1. hexagonal Cr6P4Zr in P-6m2: DFT-LDA density of states within about 0.4 eV of the Fermi energy 1.127 states/eV per atom
2. triclinic Au2Cu3Pt2 in P-1, indium replacing gold (In_{Au}), 1-in-8 replacement: r²SCAN+rVV10 density of states within about 0.4 eV of the Fermi energy 0.388 states/eV per atom
3. monoclinic Cu2GeTe3 in Cc, neutral vacant tellurium site (Va_{Te}) (site 3 of 3), 36-atom supercell: r2SCAN meta-GGA density of states within about 0.4 eV of the Fermi energy 0.184 states/eV per atom
4. Sc4Ir2Pt in R-3m, neutral Sc vacancy (11-fold site), 28-atom cell: r2SCAN meta-GGA density of states within about 0.4 eV of the Fermi energy 0.539 states/eV per atom
5. tetragonal As2CdGe in P-4m2: DFT (PBEsol) density of states within about 0.4 eV of the Fermi energy 0.229 states/eV per atom
6. orthorhombic CuF2MnO2 in Cmmm: BEEF-vdW density of states within about 0.4 eV of the Fermi energy 0.537 states/eV per atom, spin polarization P close to the Fermi level 40.01 %, maximum atom-resolved spin moment 3.085 Bohr magnetons
7. trigonal CCr3N6W4 in P3m1, vanadium replacing tungsten (site 3 of 4), V doping level: 8.33%: r2SCAN meta-GGA (remark: doubtful: the cell isn't fully relaxed) density of states within about 0.4 eV of the Fermi energy 0.423 states/eV per atom, spin polarization P close to the Fermi level 19.27 %, cell spin magnetic moment 12.07 Bohr magnetons, maximum atom-resolved spin moment 2.485 Bohr magnetons
8. cubic AuCu4Hf in F-43m, niobium replacing hafnium (Nb_{Hf}), 1-in-4 replacement: r2SCAN meta-GGA density of states within about 0.4 eV of the Fermi energy 0.423 states/eV per atom
9. trigonal AuPd2SbSn in P3m1: HSE06 hybrid DFT density of states within about 0.4 eV of the Fermi energy 0.311 states/eV per atom
10. Hf5Ti2C3N4 in R3m, Zr substituting for Hf (site 5 of 5), 6.67% Zr: optB88-vdW density of states within about 0.4 eV of the Fermi energy 0.260 states/eV per atom
11. Au, substitutional arsenic atom (As_{Au}), 1-in-27 replacement: r2SCAN meta-GGA density of states within about 0.4 eV of the Fermi energy 0.258 states/eV per atom
12. hexagonal Mg5Ni in P-62m, neutral vacant magnesium site (Va_{Mg}) (next to 9 Mg and 3 Ni), 36-atom supercell: MN12-SX density of states within about 0.4 eV of the Fermi energy 0.378 states/eV per atom
13. monoclinic Co2NiPt3Si6 in Pm: DFT (PBEsol) density of states within about 0.4 eV of the Fermi energy 0.288 states/eV per atom, energy relative to the composition-weighted average of CoNi2Si3 and CoPt2Si3 in their P21/m forms 10.39 meV/atom
14. orthorhombic ordered W0.5Mo0.5Ru2Ir in Amm2, neutral molybdenum on the iridium site (Mo_{Ir}), 32-atom supercell: HSE06 hybrid DFT density of states within about 0.4 eV of the Fermi energy 0.494 states/eV per atom
15. Y6SiS5 in C2/m, In substituting for Y (site 1 of 2), 1 in 18: DFT (PBEsol) density of states within about 0.4 eV of the Fermi energy 0.341 states/eV per atom
16. trigonal Co3Fe3Ni4 in P3m1: WC density of states within about 0.4 eV of the Fermi energy 1.152 states/eV per atom, spin polarization P close to the Fermi level -35.50 %, maximum atom-resolved spin moment 2.331 Bohr magnetons
17. orthorhombic Ir2PbY5 in Fmmm, neutral vacant iridium site (Va_{Ir}) (site 2 of 2), 32-atom supercell: HSE06 hybrid DFT density of states within about 0.4 eV of the Fermi energy 0.757 states/eV per atom
18. cubic HfWZn4 in F-43m, neutral zinc on the tungsten site (Zn_{W}), 24-atom supercell: DFT-LDA density of states within about 0.4 eV of the Fermi energy 0.444 states/eV per atom
19. rhombohedral BiCa2O6Sn in R3, neutral bismuth on the calcium site (Bi_{Ca}) (site 2 of 2), 30-atom supercell: DFT (PBEsol) density of states within about 0.4 eV of the Fermi energy 0.151 states/eV per atom
20. monoclinic AgAu6Sr2Zn in C2/m, neutral vacant gold site (Va_{Au}) (site 1 of 2), 30-atom supercell: DFT (PBEsol) density of states within about 0.4 eV of the Fermi energy 0.363 states/eV per atom
21. Ti2MoNi9 in P4/mmm, neutral Ni vacancy (site 1 of 4), 48-atom cell: DFT (PBEsol) density of states within about 0.4 eV of the Fermi energy 0.993 states/eV per atom
22. trigonal HfMo3N6Nb2 in P312, tantalum replacing niobium (Ta_{Nb}) (site 2 of 2), 1-in-6 replacement: DFT (PBEsol) density of states within about 0.4 eV of the Fermi energy 0.372 states/eV per atom
23. Pd5Si in Cmcm, Sb substituting for Si, 1 in 6: HSE06 hybrid DFT density of states within about 0.4 eV of the Fermi energy 0.437 states/eV per atom
24. tetragonal AlCuGa2Sr in I-4m2: HSE06 hybrid DFT density of states within about 0.4 eV of the Fermi energy 0.304 states/eV per atom
25. orthorhombic ordered CaGa0.5Al0.5 in Cmcm, lead replacing gallium (Pb_{Ga}), 1-in-8 replacement: r2SCAN meta-GGA density of states within about 0.4 eV of the Fermi energy 0.560 states/eV per atom
26. monoclinic Al3Co3Cu in Cm: HSE06 hybrid DFT density of states within about 0.4 eV of the Fermi energy 0.309 states/eV per atom, spin polarization P close to the Fermi level -18.54 %, maximum atom-resolved spin moment 2.091 Bohr magnetons
27. orthorhombic B4InP5 in Imm2, cadmium replacing indium (Cd_{In}), 1-in-5 replacement: DFT (PBEsol) (remark: doubtful: it relaxed to a cell whose proportions differ from the given one's by over 8%) density of states within about 0.4 eV of the Fermi energy 0.092 states/eV per atom
28. cubic Ba2O6ReYb in Fm-3m, chlorine replacing oxygen (Cl_{O}), 1-in-24 replacement: DFT (PBEsol) (remark: doubtful: the run may have ended in a false, metastable or unconverged electronic or spin state) density of states within about 0.4 eV of the Fermi energy 0.848 states/eV per atom
29. monoclinic HfLaN3Nb in P2_1/m: r²SCAN+SOC density of states within about 0.4 eV of the Fermi energy 0.314 states/eV per atom
30. tetragonal ordered Pt2CuIn0.5Ga0.5 in I4/mmm: r2SCAN meta-GGA density of states within about 0.4 eV of the Fermi energy 0.238 states/eV per atom, modulus of rigidity (Hill average) 73.31 GPa, Hill Young's modulus EH 196.1 GPa, energy relative to the composition-weighted average of Pt2CuGa and Pt2CuIn in their P4/mmm forms 23.01 meV/atom, Voigt-Reuss-Hill Poisson ratio ν_VRH 0.337, longitudinal sound velocity vl (polycrystalline) 4.410 km s⁻¹
31. cubic MgPSr3 in Pm-3m, antimony replacing phosphorus (Sb_{P}), 1-in-8 replacement: v2-sregTM density of states within about 0.4 eV of the Fermi energy 0.887 states/eV per atom
32. hexagonal Se3TaTeW in P-6m2: HSE06 hybrid DFT density of states within about 0.4 eV of the Fermi energy 0.303 states/eV per atom